Within r2SCAN molecular dynamics, the recoil ejection of Al(OH) from the surface of hydroxylated α-Al2O3(0001), with 5.1 terminal OH and 5.1 bridging OH per nm² (kick along the outward normal to the group Al(OH) as a whole, which has 3 Al-O bonds to the surface and whose Al lies 2.31 Å below the highest atom, 1.37 nm² cell at 0 K, one trajectory after a recoil of 14.98 eV) is found to have an attractive force drawing Al(OH) back to the surface after 108.79 fs of 0.09 eV/Å.